tetragonal Al2GaP2Sb in I-4m2, No. 119, -3.6% uniaxial deformation along [001], cell otherwise fixed / HSE06 / calculated E_gap: 1.6 eV
CaAg2GeS4 in I222 / GW (G0W0 from HSE06) / calculated E_gap: 1.5 eV